Relaxed structures from a DFT study of Si on Ga's site at the perfect screw dislocation in GaAs (F-43m)

They can include metastable forms and reference structures, such as a clean host or a free molecule. Learned potentials proposed many of the starting structures, and made any amorphous part.

The defect in the dipole's cell (As288Ga287Si, charge -1), relaxed in r2SCAN:
576
Lattice="21.2493 -19.6576 2.0034 20.655 19.6576 -2.0062 0 0 16.0337" pbc="T T T"
Ga 30.108 10.226 -0.963
As 13.842 9.352 -0.759
Ga 13.839 6.899 -0.684
As 27.781 9.449 -0.747
As 25.47 6.179 -0.559
Ga 16.157 10.181 -0.6
Ga 23.126 10.26 -0.565
As 16.157 12.634 -0.566
Ga 25.431 13.559 -0.589
As 18.512 6.122 -0.507
Ga 20.822 6.964 -0.488
As 20.813 9.419 -0.53
As 23.117 12.717 -0.504
Ga 18.464 13.477 -0.472
Ga 18.541 3.67 -0.363
As 18.442 15.93 -0.326
Ga 20.738 16.786 -0.291
Ga 40.715 0.398 0.029
As 20.655 19.235 -0.024
Ga 33.774 0.277 0.054
Ga 5.786 0.485 0.116
As 25.702 -3.655 0.37
Ga 14.122 -2.956 0.382
Ga 28.016 -2.805 0.435
As 5.686 2.925 0.387
Ga 35.985 3.616 0.456
Ga 30.036 0.487 0.551
Ga 8.001 3.701 0.619
As 11.853 -3.884 0.696
As 33.698 2.735 0.652
As 8.009 6.167 0.729
As 30.416 -6.925 0.814
Ga 11.811 -6.301 0.778
Ga 31.29 6.942 0.912
As 10.338 9.408 0.969
As 31.291 9.404 0.992
As 9.46 -6.974 1.126
Ga 10.33 6.948 1.055
Ga 32.73 -6.13 1.183
As 32.721 -3.658 1.224
As 28.945 6.241 1.243
Ga 12.67 10.179 1.203
As 12.726 2.785 1.327
Ga 28.95 3.812 1.295
Ga 26.617 10.279 1.293
As 15.019 6.088 1.365
As 17.328 9.376 1.421
As 24.297 9.453 1.424
As 26.617 12.741 1.366
Ga 14.991 13.442 1.431
Ga 7.041 -2.767 1.531
Ga 15.031 3.633 1.515
As 21.991 6.155 1.525
Ga 17.334 6.921 1.473
Ga 24.303 6.997 1.45
Ga 19.64 10.216 1.475
As 19.631 12.67 1.525
Ga 21.938 13.514 1.525
As 4.741 -3.639 1.588
Ga 35.041 -2.931 1.595
As 26.653 2.921 1.589
As 10.712 -0.567 1.661
As 19.709 2.849 1.678
Ga 22.012 3.699 1.662
As 21.904 15.967 1.682
Ga 12.945 0.37 1.917
Ga 26.601 0.46 1.877
As 17.502 -0.454 2.019
As 34.98 -0.49 2.013
As 24.343 -0.394 1.992
Ga 2.277 0.439 2.009
Ga 19.795 0.402 1.961
As 6.957 -0.332 2.098
Ga 37.268 0.373 2.05
As 20.002 -16.808 2.301
Ga 22.303 -15.954 2.313
As 22.204 -3.688 2.283
Ga 17.571 -2.906 2.271
Ga 24.509 -2.835 2.312
As 22.282 -13.498 2.448
As 19.926 -6.986 2.441
Ga 22.237 -6.141 2.44
As 15.27 -3.754 2.404
As 37.183 2.817 2.407
Ga 4.531 3.733 2.409
Ga 17.626 -12.74 2.502
Ga 24.593 -12.659 2.517
As 17.622 -10.283 2.549
As 24.594 -10.2 2.543
Ga 19.935 -9.442 2.493
Ga 15.279 -6.209 2.541
As 15.314 -13.579 2.607
As 26.913 -6.899 2.592
As 29.259 -3.622 2.575
Ga 10.612 -2.914 2.615
Ga 26.908 -9.354 2.671
As 9.174 3.014 2.72
Ga 32.512 3.62 2.743
Ga 12.965 -9.483 2.766
As 12.969 -7.031 2.779
Ga 29.247 -6.093 2.761
As 32.46 6.089 2.856
Ga 30.113 10.246 3.046
Ga 9.074 0.61 3.068
Si 29.952 0.639 3.079
As 11.524 6.109 3.129
As 33.928 -7.03 3.185
Ga 8.29 -6.101 3.193
Ga 11.523 3.643 3.226
Ga 31.565 -2.912 3.255
As 30.119 2.991 3.304
Ga 13.846 6.911 3.328
Ga 27.772 7.025 3.279
As 13.841 9.366 3.251
As 27.78 9.476 3.275
As 8.315 -3.629 3.366
Ga 16.159 10.183 3.41
Ga 23.123 10.253 3.444
As 16.156 12.636 3.446
Ga 25.428 13.549 3.412
As 18.504 6.111 3.502
As 25.461 6.193 3.454
Ga 20.816 6.956 3.52
As 20.81 9.412 3.479
As 23.115 12.708 3.503
Ga 18.464 13.478 3.538
As 36.236 -3.766 3.573
As 16.217 2.811 3.583
Ga 18.529 3.656 3.648
Ga 25.475 3.738 3.575
Ga 38.531 -2.911 3.702
Ga 3.546 -2.833 3.652
As 23.174 2.891 3.69
As 18.44 15.931 3.688
Ga 20.736 16.788 3.723
As 27.89 -0.304 3.897
As 38.484 -0.46 3.986
As 3.386 -0.393 3.995
As 20.947 -0.426 3.993
Ga 16.264 0.372 3.964
Ga 23.218 0.443 3.964
Ga 40.764 0.399 4.026
As 20.652 19.236 4.012
As 13.936 -0.482 4.069
Ga 5.652 0.441 4.078
Ga 33.89 0.386 4.079
As 23.478 -16.77 4.293
Ga 18.832 -15.996 4.343
As 18.735 -3.729 4.29
Ga 21.035 -2.875 4.256
As 31.618 -0.559 4.274
Ga 18.76 -6.184 4.439
As 25.709 -3.616 4.381
Ga 14.079 -2.927 4.389
As 5.707 2.909 4.397
As 18.805 -13.539 4.483
As 25.761 -13.471 4.528
Ga 21.115 -12.694 4.462
As 21.109 -10.236 4.5
Ga 23.425 -9.392 4.531
As 16.451 -7.026 4.531
As 23.42 -6.932 4.469
Ga 28.036 -2.786 4.454
Ga 35.992 3.629 4.473
Ga 16.453 -9.483 4.57
Ga 25.739 -6.084 4.554
Ga 14.138 -12.776 4.655
Ga 28.075 -12.649 4.695
As 14.14 -10.319 4.722
As 28.078 -10.197 4.697
As 11.745 -3.663 4.681
As 33.68 2.793 4.673
Ga 7.995 3.835 4.679
As 30.415 -6.961 4.831
Ga 11.76 -6.149 4.778
As 7.987 6.256 4.753
Ga 30.407 -9.416 4.922
Ga 31.28 6.939 4.924
As 10.34 9.412 4.981
As 31.287 9.401 4.995
As 9.452 -6.946 5.142
Ga 10.334 6.958 5.062
Ga 32.764 -6.268 5.168
As 32.796 -3.841 5.212
As 28.949 6.186 5.239
Ga 12.672 10.177 5.226
Ga 26.603 10.293 5.307
As 12.72 2.736 5.368
Ga 28.927 3.733 5.381
As 15.013 6.073 5.378
As 17.327 9.371 5.43
As 24.292 9.452 5.436
As 26.601 12.744 5.382
Ga 14.987 13.444 5.442
Ga 7.061 -2.809 5.506
Ga 15.029 3.61 5.536
As 21.984 6.157 5.536
Ga 17.33 6.914 5.484
Ga 24.294 6.997 5.466
Ga 19.641 10.214 5.485
As 19.635 12.67 5.534
Ga 21.945 13.517 5.533
As 4.748 -3.655 5.589
Ga 35.077 -2.955 5.581
As 26.622 2.931 5.598
Ga 9.039 0.558 5.676
As 19.707 2.85 5.686
Ga 22.008 3.704 5.674
As 21.916 15.972 5.689
Ga 19.774 0.4 5.946
Ga 26.7 0.493 5.896
As 17.494 -0.462 5.97
As 35.098 -0.51 5.967
As 6.831 -0.387 6.03
As 24.407 -0.379 5.977
Ga 37.353 0.364 6.031
Ga 12.851 0.33 6.134
Ga 2.284 0.438 6.061
As 20.012 -16.809 6.31
Ga 22.31 -15.96 6.319
As 22.206 -3.683 6.295
Ga 17.561 -2.91 6.268
Ga 24.509 -2.823 6.331
As 15.262 -3.762 6.385
As 37.19 2.803 6.409
Ga 4.528 3.73 6.393
As 22.287 -13.504 6.456
Ga 17.628 -12.736 6.512
Ga 24.597 -12.661 6.527
Ga 19.936 -9.439 6.505
As 19.927 -6.982 6.454
Ga 15.277 -6.216 6.537
Ga 22.239 -6.138 6.451
As 15.315 -13.57 6.626
As 17.623 -10.278 6.562
As 24.59 -10.206 6.551
As 26.902 -6.925 6.597
As 29.229 -3.652 6.578
Ga 12.96 -9.485 6.741
Ga 26.909 -9.382 6.673
As 12.959 -7.029 6.726
As 9.169 2.873 6.654
Ga 29.226 -6.114 6.765
Ga 10.611 -3.014 6.829
Ga 32.431 3.643 6.81
As 31.618 -0.554 6.922
As 32.459 6.108 6.868
Ga 31.572 -2.993 7.112
As 10.696 -0.589 7.085
As 11.507 6.107 7.134
Ga 30.108 10.233 7.056
As 33.924 -7.036 7.223
Ga 8.27 -6.107 7.215
Ga 11.479 3.645 7.203
As 30.105 2.914 7.325
Ga 13.838 6.899 7.336
Ga 27.768 7.025 7.265
As 13.839 9.353 7.264
As 27.775 9.47 7.27
As 8.273 -3.65 7.407
Ga 16.155 10.181 7.417
Ga 25.432 13.558 7.433
As 18.513 6.122 7.515
As 25.461 6.187 7.461
Ga 20.823 6.964 7.536
As 20.813 9.419 7.492
Ga 23.126 10.261 7.457
As 16.153 12.634 7.454
As 23.117 12.717 7.517
Ga 18.461 13.476 7.545
As 36.226 -3.764 7.592
As 16.242 2.816 7.602
Ga 25.474 3.733 7.616
Ga 38.52 -2.913 7.715
Ga 3.562 -2.827 7.657
As 23.17 2.889 7.698
Ga 18.542 3.67 7.66
As 18.438 15.928 7.695
Ga 20.735 16.783 7.727
As 27.746 -0.4 7.946
Ga 33.78 0.312 7.917
Ga 23.219 0.437 7.946
As 38.443 -0.468 8.025
As 3.488 -0.383 8.017
As 20.926 -0.421 7.99
Ga 16.429 0.38 7.973
Ga 40.722 0.396 8.048
As 20.649 19.232 7.999
As 14.188 -0.504 8.059
Ga 5.789 0.484 8.136
Ga 29.934 0.602 8.229
As 23.474 -16.769 8.309
As 18.723 -3.721 8.297
Ga 21.026 -2.87 8.263
Ga 18.832 -15.997 8.35
Ga 18.752 -6.177 8.448
As 25.687 -3.659 8.386
Ga 14.124 -2.955 8.401
As 5.687 2.925 8.406
As 18.805 -13.543 8.49
As 25.762 -13.472 8.54
Ga 21.114 -12.7 8.468
As 21.105 -10.245 8.507
Ga 23.418 -9.404 8.541
As 16.44 -7.016 8.541
As 23.407 -6.95 8.478
Ga 28.003 -2.825 8.479
Ga 35.966 3.598 8.469
Ga 16.446 -9.474 8.58
Ga 25.721 -6.112 8.562
Ga 8.002 3.701 8.638
Ga 14.13 -12.749 8.669
Ga 28.069 -12.63 8.739
As 14.125 -10.285 8.73
As 28.074 -10.183 8.723
As 11.855 -3.882 8.713
As 33.659 2.729 8.65
As 8.009 6.167 8.748
As 30.403 -6.955 8.837
Ga 11.812 -6.298 8.796
Ga 30.408 -9.411 8.934
Ga 31.289 6.952 8.942
As 10.335 9.411 8.992
As 31.292 9.412 9.01
As 9.461 -6.969 9.143
Ga 10.329 6.951 9.075
Ga 32.726 -6.185 9.167
As 32.738 -3.734 9.187
As 28.94 6.259 9.244
Ga 12.664 10.196 9.222
As 12.727 2.787 9.347
Ga 28.95 3.838 9.332
Ga 26.619 10.277 9.322
As 15.017 6.095 9.387
As 17.325 9.38 9.441
As 24.298 9.455 9.446
As 26.619 12.74 9.389
Ga 14.975 13.459 9.441
Ga 15.03 3.637 9.536
As 21.994 6.154 9.548
Ga 17.333 6.925 9.493
Ga 24.306 6.999 9.477
Ga 19.637 10.219 9.495
As 19.626 12.673 9.545
Ga 21.934 13.515 9.544
As 4.742 -3.64 9.609
Ga 35.038 -2.929 9.583
Ga 7.042 -2.767 9.551
As 26.662 2.904 9.596
As 10.713 -0.566 9.68
As 19.714 2.849 9.701
Ga 22.017 3.698 9.691
As 21.899 15.967 9.703
Ga 12.947 0.372 9.936
Ga 26.605 0.433 9.923
As 17.507 -0.453 10.043
As 34.884 -0.5 9.963
As 24.335 -0.399 9.994
Ga 2.273 0.437 10.03
Ga 19.802 0.402 9.992
Ga 37.197 0.355 10.031
As 6.959 -0.332 10.119
As 20 -16.812 10.323
Ga 22.302 -15.957 10.333
As 22.199 -3.693 10.299
Ga 17.573 -2.905 10.291
Ga 24.504 -2.839 10.337
As 15.271 -3.752 10.422
As 37.151 2.799 10.425
Ga 4.53 3.733 10.428
As 22.279 -13.503 10.467
Ga 17.619 -12.75 10.518
Ga 24.59 -12.664 10.535
Ga 19.931 -9.447 10.511
As 19.922 -6.991 10.458
Ga 22.232 -6.145 10.459
As 15.305 -13.59 10.622
As 17.618 -10.29 10.566
As 24.588 -10.208 10.561
As 26.903 -6.913 10.608
Ga 15.281 -6.207 10.56
As 29.262 -3.641 10.569
Ga 10.613 -2.913 10.633
Ga 26.9 -9.362 10.688
Ga 30.113 0.58 10.737
As 9.175 3.016 10.739
Ga 12.967 -9.479 10.786
As 12.971 -7.028 10.796
Ga 29.23 -6.091 10.774
Ga 32.469 3.626 10.796
As 32.476 6.095 10.871
Ga 31.594 -2.856 11.144
Ga 9.076 0.611 11.087
As 11.522 6.115 11.148
Ga 30.115 10.242 11.07
As 33.909 -7.012 11.21
Ga 8.291 -6.101 11.213
Ga 11.523 3.647 11.244
As 30.131 2.971 11.258
Ga 13.841 6.926 11.347
Ga 27.79 6.999 11.312
As 13.832 9.385 11.274
As 27.787 9.458 11.299
As 8.317 -3.63 11.385
Ga 16.152 10.197 11.426
Ga 25.428 13.547 11.432
As 18.505 6.112 11.52
As 25.472 6.184 11.473
Ga 20.818 6.957 11.539
As 20.809 9.413 11.497
Ga 23.123 10.254 11.464
As 16.142 12.651 11.461
As 23.114 12.709 11.521
As 36.21 -3.75 11.588
As 16.218 2.811 11.601
Ga 25.502 3.727 11.589
Ga 18.452 13.487 11.555
Ga 38.507 -2.906 11.714
Ga 3.543 -2.834 11.672
As 23.195 2.885 11.711
Ga 18.53 3.657 11.667
As 18.422 15.941 11.705
Ga 20.721 16.791 11.739
As 27.96 -0.31 11.856
As 38.429 -0.458 11.986
As 3.384 -0.394 12.014
As 20.973 -0.424 12.019
Ga 16.267 0.372 11.985
Ga 23.258 0.434 11.994
Ga 40.722 0.396 12.033
As 20.631 19.239 12.019
As 31.524 -0.684 12.143
As 13.938 -0.482 12.088
Ga 33.738 0.263 12.096
Ga 5.65 0.441 12.097
As 23.476 -16.772 12.312
As 18.74 -3.728 12.309
Ga 21.042 -2.874 12.276
Ga 18.805 -16.009 12.359
As 25.721 -3.629 12.388
Ga 14.08 -2.927 12.408
Ga 28.038 -2.741 12.428
As 5.708 2.91 12.415
As 18.793 -13.549 12.501
As 25.761 -13.471 12.545
Ga 21.105 -12.702 12.48
As 21.103 -10.243 12.517
Ga 23.418 -9.397 12.549
As 16.454 -7.024 12.549
As 23.415 -6.939 12.486
Ga 18.762 -6.182 12.457
Ga 35.939 3.596 12.497
Ga 16.456 -9.48 12.588
Ga 25.732 -6.087 12.568
Ga 14.141 -12.77 12.675
Ga 28.074 -12.644 12.713
As 14.145 -10.315 12.739
As 28.079 -10.192 12.714
As 11.746 -3.663 12.699
As 33.643 2.722 12.688
Ga 7.996 3.839 12.696
As 30.416 -6.941 12.846
Ga 11.761 -6.15 12.797
As 7.988 6.261 12.77
Ga 30.403 -9.394 12.94
Ga 31.29 6.922 12.946
As 10.339 9.427 12.997
As 31.29 9.388 13.015
Ga 10.333 6.969 13.079
As 9.453 -6.95 13.161
Ga 32.758 -6.205 13.202
As 32.759 -3.789 13.216
As 28.975 6.126 13.266
Ga 12.665 10.207 13.253
Ga 26.609 10.282 13.326
As 12.719 2.736 13.383
Ga 28.993 3.642 13.395
As 15.012 6.076 13.39
As 17.324 9.376 13.442
As 26.603 12.736 13.399
Ga 7.06 -2.81 13.524
Ga 17.328 6.918 13.498
Ga 24.301 6.991 13.48
As 24.294 9.448 13.452
Ga 19.638 10.218 13.499
As 19.63 12.675 13.546
Ga 14.979 13.46 13.466
Ga 21.941 13.52 13.548
As 4.747 -3.656 13.607
Ga 35.037 -2.935 13.604
As 26.657 2.916 13.611
Ga 15.027 3.612 13.55
As 21.989 6.154 13.552
Ga 9.039 0.559 13.693
As 19.713 2.849 13.702
Ga 22.018 3.7 13.687
As 21.912 15.976 13.701
Ga 26.808 0.475 13.862
As 17.503 -0.462 13.987
As 35.039 -0.502 14.016
As 6.831 -0.388 14.046
As 24.481 -0.379 14.008
Ga 37.293 0.348 14.048
Ga 19.787 0.399 13.963
Ga 12.849 0.33 14.15
Ga 2.27 0.439 14.073
As 19.996 -16.812 14.324
Ga 22.299 -15.962 14.334
As 22.219 -3.681 14.312
Ga 17.564 -2.91 14.285
Ga 24.529 -2.826 14.336
As 15.264 -3.763 14.402
As 37.176 2.796 14.424
Ga 4.527 3.733 14.408
As 22.284 -13.505 14.472
Ga 17.615 -12.748 14.531
Ga 24.596 -12.658 14.543
Ga 19.932 -9.442 14.522
As 19.929 -6.984 14.471
Ga 22.242 -6.138 14.467
As 15.303 -13.592 14.643
As 17.619 -10.286 14.579
As 24.594 -10.202 14.567
As 26.916 -6.908 14.61
Ga 15.277 -6.217 14.554
As 29.263 -3.595 14.574
Ga 26.913 -9.367 14.689
As 12.96 -7.032 14.743
As 9.169 2.874 14.67
Ga 12.96 -9.488 14.76
Ga 29.237 -6.055 14.772
Ga 10.61 -3.016 14.845
Ga 32.428 3.584 14.834
As 32.458 6.069 14.889
Ga 31.598 -2.826 15.142
As 10.694 -0.59 15.101
As 11.508 6.108 15.148
Ga 8.269 -6.11 15.233
As 31.685 -0.407 15.16
Ga 11.479 3.646 15.218
As 33.912 -7.001 15.257
Ga 27.787 6.994 15.275
As 8.273 -3.652 15.423
As 30.123 2.803 15.414
As 36.21 -3.75 15.614
As 16.242 2.814 15.613
Ga 25.487 3.724 15.614
Ga 38.505 -2.906 15.739
Ga 3.559 -2.824 15.671
As 23.181 2.885 15.712
As 38.434 -0.458 16.037
As 3.483 -0.381 16.026
As 20.947 -0.419 16.005
As 27.827 -0.378 16.017
Ga 16.427 0.379 15.984
Ga 23.249 0.433 15.952
As 14.186 -0.506 16.073
As 23.47 -16.767 16.322
As 18.728 -3.721 16.313
Ga 21.033 -2.869 16.276
Ga 18.816 -16.001 16.365
As 18.802 -13.544 16.507
Ga 21.111 -12.7 16.484
As 21.107 -10.244 16.524
As 23.414 -6.947 16.495
Ga 18.753 -6.177 16.464
As 25.764 -13.468 16.556
Ga 16.444 -9.478 16.596
Ga 23.42 -9.401 16.556
As 16.441 -7.018 16.558
Ga 25.729 -6.107 16.572
Ga 14.122 -12.763 16.685
As 14.123 -10.294 16.747
As 28.08 -10.172 16.739
Ga 28.071 -12.622 16.755
Ga 30.412 -9.389 16.95
